Simulation summary

We ran ωB97M-V//ωB97X-D3(BJ) on the gas-phase dissociative ionization e⁻ + SiHMeCl → SiHMe⁺ + Cl + 2 e⁻ (remark: not checked against measurements) and found that its thermodynamic threshold (T = 0 K) is 11.97 eV.

When dissociative electron attachment to gas-phase TaClBr4 yielding TaClBr3⁻ + Br is calculated with PBE0-D3(BJ)//ωB97X-D3(BJ) (remark: not checked against measurements), the thermodynamic threshold (T = 0 K) is 0.91 eV.

When the gas-phase dissociative ionization e⁻ + Mo(NtBu)Cl → Mo(NtBu) + Cl⁺ + 2 e⁻ is calculated with r²SCAN-D4//ωB97X-D3(BJ) (remark: not checked against measurements; a ground state's spin is unsure), the thermodynamic threshold (T = 0 K) is 18.49 eV.

We ran r²SCAN-D4//ωB97X-D3(BJ) on the gas-phase dissociative electron attachment e⁻ + TaCl4(OPh) → TaCl3(OPh)⁻ + Cl (remark: not checked against measurements) and found that its thermodynamic threshold (T = 0 K) is 2.39 eV.

When the gas-phase dissociative ionization e⁻ + PH(OH) → PH + OH⁺ + 2 e⁻ is calculated with B2GP-PLYP-D3(BJ)//ωB97X-D3(BJ) (remark: not checked against measurements), the thermodynamic threshold (T = 0 K) is 16.67 eV.

We ran CCSD(T)//ωB97X-D3(BJ) on the Si(NH3) + F⁺ + 2e⁻ channel in the electron ionization of gas-phase SiF(NH3) (remark: not checked against measurements) and found that its thermodynamic threshold (T = 0 K) is 23.18 eV.

When the gas-phase dissociative ionization e⁻ + SnMe(OH)3 → SnMe(OH)2 + OH⁺ + 2 e⁻ is calculated with CCSD(T)//ωB97X-D3(BJ) (remark: not checked against measurements), the thermodynamic threshold (T = 0 K) is 16.96 eV.

We ran r²SCAN-D4//ωB97X-D3(BJ) on the reaction CF2ClI(g) + e⁻ → CF2I(g) + Cl⁻(g) (remark: not checked against measurements) and found that its thermodynamic threshold (T = 0 K) is -0.34 eV.

When the gas-phase dissociative ionization e⁻ + BH3(SMe2) → BH2(SMe2)⁺ + H + 2 e⁻ is calculated with ωB97M-V//ωB97X-D3(BJ) (remark: not checked against measurements), the thermodynamic threshold (T = 0 K) is 9.84 eV.

When the gas-phase ion-pair formation e⁻ + Ir(allyl)(CO)2 → Ir(CO)2⁻ + allyl⁺ + e⁻ is calculated with B2GP-PLYP-D3(BJ)//ωB97X-D3(BJ) (remark: not checked against measurements), the thermodynamic threshold (T = 0 K) is 9.27 eV.

When dissociative electron attachment to gas-phase SF6 yielding SF5⁻ + F is calculated with r²SCAN-D4//ωB97X-D3(BJ) (remark: not checked against measurements), the thermodynamic threshold (T = 0 K) is 0.30 eV.

When the gas-phase dissociative electron attachment e⁻ + BH2(OEt) → BH(OEt)⁻ + H is calculated with ωB97M-V//ωB97X-D3(BJ) (remark: not checked against measurements), the thermodynamic threshold (T = 0 K) is 4.31 eV.

We ran B2GP-PLYP-D3(BJ)//ωB97X-D3(BJ) on the CoF2 + O⁺ + 2e⁻ channel in the electron ionization of gas-phase CoOF2 (remark: not checked against measurements) and found that its thermodynamic threshold (T = 0 K) is 16.07 eV.

We ran ωB97M-V//ωB97X-D3(BJ) on the gas-phase dissociative electron attachment e⁻ + AlMe2(OH) → AlMe(OH) + CH3⁻ (remark: not checked against measurements) and found that its thermodynamic threshold (T = 0 K) is 3.57 eV.

When the gas-phase dissociative ionization e⁻ + GaMe(nBu) → Ga(nBu)⁺ + CH3 + 2 e⁻ is calculated with CCSD(T)//ωB97X-D3(BJ) (remark: not checked against measurements), the thermodynamic threshold (T = 0 K) is 8.73 eV.

When the gas-phase dissociative ionization e⁻ + SnCl3(OEt) → SnCl2(OEt)⁺ + Cl + 2 e⁻ is calculated with r²SCAN-D4//ωB97X-D3(BJ) (remark: not checked against measurements), the thermodynamic threshold (T = 0 K) is 11.76 eV.

When the gas-phase dissociative ionization e⁻ + BMe3(OH2) → BMe3 + H2O⁺ + 2 e⁻ is calculated with ωB97M-V//ωB97X-D3(BJ) (remark: not checked against measurements), the thermodynamic threshold (T = 0 K) is 12.53 eV.

When the gas-phase dissociative ionization e⁻ + Ta(NEt)Br3 → Ta(NEt)Br2⁺ + Br + 2 e⁻ is calculated with r²SCAN-D4//ωB97X-D3(BJ) (remark: not checked against measurements), the thermodynamic threshold (T = 0 K) is 11.89 eV.

When the reaction MoHCl2(g) + e⁻ → MoHCl(g) + Cl⁻(g) is calculated with CCSD(T)//ωB97X-D3(BJ) (remark: not checked against measurements), the thermodynamic threshold (T = 0 K) is 0.40 eV.

We ran B2GP-PLYP-D3(BJ)//ωB97X-D3(BJ) on the CoBr2 + O⁺ + 2e⁻ channel in the electron ionization of gas-phase CoOBr2 (remark: not checked against measurements) and found that its thermodynamic threshold (T = 0 K) is 14.79 eV.

When the VOCl + Cl⁺ + 2e⁻ channel in the electron ionization of gas-phase VOCl2 is calculated with B2GP-PLYP-D3(BJ)//ωB97X-D3(BJ) (remark: not checked against measurements), the thermodynamic threshold (T = 0 K) is 17.16 eV.

We ran r²SCAN-D4//ωB97X-D3(BJ) on the gas-phase dissociative electron attachment e⁻ + SbHCl → SbH⁻ + Cl (remark: not checked against measurements) and found that its thermodynamic threshold (T = 0 K) is 1.95 eV.

When the gas-phase dissociative electron attachment e⁻ + AsCl2(SMe) → AsCl2⁻ + SMe is calculated with B2GP-PLYP-D3(BJ)//ωB97X-D3(BJ) (remark: not checked against measurements; a ground state's spin is unsure), the thermodynamic threshold (T = 0 K) is 0.78 eV.

When the gas-phase dissociative ionization e⁻ + CH3CHFCH3 → iPr + F⁺ + 2 e⁻ (parent molecule: 2-fluoropropane) is calculated with r²SCAN-D4//ωB97X-D3(BJ), the thermodynamic threshold (T = 0 K) is 22.23 eV.

We ran B2GP-PLYP-D3(BJ)//ωB97X-D3(BJ) on the reaction MnOF2(g) + e⁻ → MnF2⁺(g) + O⁻(g) + e⁻ (remark: not checked against measurements; spin-contaminated) and found that its thermodynamic threshold (T = 0 K) is 11.61 eV.

We ran PBE0-D3(BJ)//ωB97X-D3(BJ) on the gas-phase dissociative electron attachment e⁻ + InMe2(NHMe) → InMe(NHMe)⁻ + CH3 (remark: not checked against measurements) and found that its thermodynamic threshold (T = 0 K) is 1.18 eV.

When the gas-phase dissociative ionization e⁻ + PH2Ph → PH2 + Ph⁺ + 2 e⁻ is calculated with ωB97M-V//ωB97X-D3(BJ) (remark: not checked against measurements), the thermodynamic threshold (T = 0 K) is 11.62 eV.

We ran PBE0-D3(BJ)//ωB97X-D3(BJ) on the gas-phase dissociative ionization e⁻ + TaEtCl → TaEt + Cl⁺ + 2 e⁻ (remark: not checked against measurements; a ground state's spin is unsure) and found that its thermodynamic threshold (T = 0 K) is 18.22 eV.

We ran ωB97M-V//ωB97X-D3(BJ) on the gas-phase ion-pair formation e⁻ + HfCl4(NMe3) → HfCl3(NMe3)⁺ + Cl⁻ + e⁻ (remark: not checked against measurements) and found that its thermodynamic threshold (T = 0 K) is 6.91 eV.

When I⁻ formation from gas-phase CaI by electron attachment with loss of atomic Ca is calculated with PBE0-D3(BJ)//ωB97X-D3(BJ) (remark: not checked against measurements), the thermodynamic threshold (T = 0 K) is -0.02 eV.

We ran PBE0-D3(BJ)//ωB97X-D3(BJ) on dissociative electron ionisation of isolated HfCl2(NH2) (products: HfCl2, NH2⁺, 2 e⁻) (remark: not checked against measurements) and found that its thermodynamic threshold (T = 0 K) is 15.66 eV.

When the gas-phase dissociative ionization e⁻ + Hf(OMe)2 → Hf(OMe)⁺ + OCH3 + 2 e⁻ is calculated with r²SCAN-D4//ωB97X-D3(BJ) (remark: not checked against measurements), the thermodynamic threshold (T = 0 K) is 10.92 eV.